thortveitite-type indium germanate was studied in HSE06@PBE (remark: doubtful: the k-points may have missed a band edge, or a crossing of bands), where its theoretical band gap equals 3.76 eV. Measurements on it find a band gap of 4.43 eV.
Within PBE, trigonal Ga₄Al₂N₅P (#156) (biaxial ε∥ = +1.2%, (0001) plane) is found to have a theoretical band gap of 0.00 eV.
Within B3PW91, NaCl-type barium telluride is found to have a theoretical band gap of 2.44 eV.
Within r²SCAN, rhombohedral Ti₂CN (#166) (biaxial ε∥ = +2%, (0001) plane) is found to have a theoretical band gap of 0.00 eV.
Within LDA, hexagonal TiSiC₂ (#186) is found to have a theoretical band gap of 1.11 eV.
Mg3PAs (Cmme) (-1.2% uniaxial strain along [001]) was studied in PBEsol, where its theoretical band gap equals 0.47 eV.
rhombohedral ordered Sc₀.₈In₀.₂N (#166) (biaxial ε∥ = +0.8%, (0001) plane) was studied in BLYP, where its theoretical band gap equals 0.64 eV.
rhombohedral PbZn₄Se₅ (#160) was studied in B3LYP, where its theoretical band gap equals 1.69 eV.
tetragonal HgZn₂PSb (#99) (lattice fixed to that of HgZn₂PAs) was studied in LDA, where its theoretical band gap equals 0.00 eV.
Within r²SCAN, SnGeC14 (P-4m2) (+0.5% biaxial strain in the (001) plane) is found to have a theoretical band gap of 1.87 eV.
monoclinic YScTa₂O₈ (#3) (biaxial ε∥ = +0.5%, (001) plane) was studied in LDA, where its theoretical band gap equals 3.79 eV.
Bi2TiAlO6 (Fm-3m) was studied in PBE, where its theoretical band gap equals 0.00 eV.